Computed values

[r²SCAN ΔSCF on r²SCAN+rVV10 geometries] clean Mo(110) surface, surface Mo atom (bonded to 10 Mo, and to 2 O and Ru of the adsorbate; 0.2 Å above the adsorbate-free surface's top heavy atom) beside reacted RuO4 (split into ORu (on Mo) and 3 × O (on Mo)), θ = 0.89 nm⁻² (remark: its lab check passed, but had no case like this; other products may be lower): E_B(Mo 3d5/2) (E_F = 0, calibrated to one experimental line) = 228.22 eV, Mo 3d5/2 relative binding energy (substrate line set to zero) = 0.32 eV, initial-state part of BE(Mo 3d5/2) − BE(substrate Mo 3d5/2) = 0.47 eV, core-hole screening contribution to the Mo 3d5/2 BE shift relative to the substrate signal = -0.15 eV